{"compound": "freestanding (-111)-oriented monoclinic ZrO2 (P21/c) thin film with a thickness of 6 cation layers", "system": "bare, doped with 1 Hf for Zr per 44 Å² cell, dopants in the outermost cation layer", "method": "r2SCAN+rVV10", "remark": "not checked against measurements", "mean effective coordination number of Hf": 6.0, "mean bond length of Hf [Å]": 2.100, "mean Bader charge of Hf [e]": 2.62, "mean change in the bond vectors far from the dopants [Å]": 0.00}